DFT results

[r2SCAN-L] Al5Co4Si (C2/m), (010) surface plane, 5.9 Å slab (remark: doubtful: it includes the strain energy of another functional's geometry): surface energy = 1.8 J/m2
[DFT-r2SCAN] As4Mg2SiSn (I-4), (100) surface plane, 6.0 Å slab: surface energy = 0.7 J/m2
[DFT (LDA)] AlCuIrZr (F-43m), (110) surface plane, 6.6 Å slab (remark: doubtful: it includes the strain energy of another functional's geometry): surface energy = 2.1 J/m2
[HISS] Ga3LaRh (I4mm), (100) surface plane, 4.3 Å slab (remark: doubtful: it includes the strain energy of another functional's geometry): surface energy = 1.3 J/m2
[r2SCAN+SOC] GaNTi3 (P4/mbm), (100) surface plane, 8.5 Å slab (remark: doubtful: it includes the strain energy of another functional's geometry): surface energy = 2.2 J/m2
[DFT-r2SCAN] Mg3Rh4V (P4/mmm), (110) surface plane, 4.3 Å slab: surface energy = 1.7 J/m2
[WC] Rh2Y2Zn (C2/c), (010) surface plane, 10.6 Å slab (remark: doubtful: it includes the strain energy of another functional's geometry): surface energy = 1.7 J/m2
[DFT-HSE06] AgAuSc (I4mm), (110) surface plane, 5.0 Å slab (remark: doubtful: it includes the strain energy of another functional's geometry): surface energy = 1.1 J/m2
[PET-OMat-S (machine-learned potential)] FeScSi (P4/nmm), (100) surface plane, 11.7 Å slab: surface energy = 1.9 J/m2
[PET-OMat-S (machine-learned potential)] InAl2As3 (Pmn21), (100) surface, 12.3 Å film: surface energy = 0.6 J/m2
[DFT-HSE06] Ag2Pt (P-3m1), (10-11) surface plane, 9.2 Å slab (remark: doubtful: it includes the strain energy of another functional's geometry): surface energy = 1.3 J/m2
[SevenNet-l3i5 (machine-learned potential)] Ir3Si (I4/mcm), (101) surface plane, 10.9 Å slab: surface energy = 1.9 J/m2
[PBEsol+D3] Lu2Si2O7 (P21/c), (010) surface, 15.9 Å film (remark: doubtful: it includes the strain energy of another functional's geometry): surface energy = 1.5 J/m2
[DFT-HSE06] Ag2S5Sr2Zr (C2/m), (010) surface plane, 7.7 Å slab: surface energy = 0.5 J/m2
[DFT-r2SCAN] BaMgAg (I4/mmm), (100) surface, 4.7 Å film: surface energy = 0.5 J/m2
[DFT-PBEsol] B5N4P (I-4), (100) surface plane, 6.0 Å slab: surface energy = 2.9 J/m2
[DFT-r2SCAN] BiMg4Pd (C2/c), (001) surface plane, 5.3 Å slab: surface energy = 0.7 J/m2
[r2SCAN+SOC] Mo5NbTi (Fmm2), (100) surface plane, 7.9 Å slab (remark: doubtful: it includes the strain energy of another functional's geometry): surface energy = 3.1 J/m2
[rev-vdW-DF2] As4In2Sr3 (C2/m), (010) surface plane, 8.7 Å slab (remark: doubtful: it includes the strain energy of another functional's geometry): surface energy = 0.8 J/m2
[DFT-HSE06] Au2SnSb2 (R-3m), (11-20) surface, 8.2 Å film (remark: doubtful: it includes the strain energy of another functional's geometry): surface energy = 0.5 J/m2
[HSE03] Au5Pd4 (I4/mmm), (100) surface plane, 17.0 Å slab (remark: doubtful: it includes the strain energy of another functional's geometry): surface energy = 1.4 J/m2
[DFT-r2SCAN] TiW8 (I4/mmm), (100) surface plane, 9.5 Å slab: surface energy = 4.4 J/m2
[DFT-r2SCAN] hcp Al (P6_3/mmc), (10-11) surface plane, 10.9 Å slab: surface energy = 1.0 J/m2; vs experimental value: Al (Fm-3m): mean surface energy = 0.98 J/m² (crystal-vapor)
[DFT-PBEsol] Cu2O4ScY (P-3m1), (11-20) surface plane, 5.0 Å slab: surface energy = 1.1 J/m2
[DFT-PBEsol] Mg6InGa5 (C2/m), (010) surface, 12.9 Å film: surface energy = 0.8 J/m2
[PET-OMAD-S (machine-learned potential)] CdBiS2Cl (C2/m), (110) surface, 11.3 Å film: surface energy = 0.3 J/m2
[DFT-PBEsol] BiCaClS2 (C2/m), (100) surface plane, 6.6 Å slab: surface energy = 0.5 J/m2
[EAM (force field)] alpha-Co (P6_3/mmc), (0001) surface plane, 6.0 Å slab: surface energy = 2.4 J/m2; vs experimental value: Co (β (HCP), P63/mmc): mean surface energy = 2.1 J/m²
[SCAN+rVV10] Ir5MoV4 (P4/mmm), (101) surface plane, 10.8 Å slab (remark: doubtful: it includes the strain energy of another functional's geometry): surface energy = 3.4 J/m2
[DFT-HSE06] TaW3 (Immm), (010) surface, 6.7 Å film (remark: doubtful: it includes the strain energy of another functional's geometry): surface energy = 3.7 J/m2
[DFT-HSE06] F5K2Ti (Immm), (100) surface plane, 4.0 Å slab: surface energy = 0.4 J/m2
[DFT-PBEsol] ClNU (P4/nmm), (100) surface plane, 15.3 Å slab: surface energy = 1.0 J/m2